DFT results

A (100)-oriented surface of ordered Mg0.4Zn0.6S in Imm2 (slab thickness = 7.7 Å) was studied in DFT-HSE06, where its E_surf equals 0.5 J/m².

The (100) surface of YCoSi in P4/nmm (9.8 Å film) was studied in BEEF-vdW (remark: doubtful: it includes the strain energy of another functional's geometry), where its E_surf equals 1.7 J/m².

A (110)-oriented surface of ordered Ta0.375Nb0.625 in P4/mmm (slab thickness = 9.3 Å) was studied in DFT-r2SCAN, where its E_surf equals 2.3 J/m².

A (10-10)-oriented surface of RuCoNi2 in R-3m (slab thickness = 6.6 Å) was studied in DFT-HSE06 (remark: doubtful: it includes the strain energy of another functional's geometry), where its E_surf equals 1.7 J/m².

Within DFT (LDA), a (100)-oriented surface of SrLaAgSe3 in P21/m (slab thickness = 7.6 Å) (remark: doubtful: it includes the strain energy of another functional's geometry) is found to have an E_surf of 0.8 J/m².

Within PET-OMat-S (machine-learned potential), a (001)-oriented surface of orthorhombic CsO4I in Pnma (slab thickness = 7.2 Å) is found to have an E_surf of 0.1 J/m².

A (110)-oriented surface of Mn4FePtNi4 in P4/m (slab thickness = 18.8 Å) was studied in DFT-HSE06 (remark: doubtful: it includes the strain energy of another functional's geometry), where its E_surf equals 1.8 J/m².

A (100)-oriented surface of ordered Ta0.5Nb1.5C in Pmn21 (slab thickness = 9.2 Å) was studied in r²SCAN+SOC (remark: doubtful: it includes the strain energy of another functional's geometry), where its E_surf equals 3.3 J/m².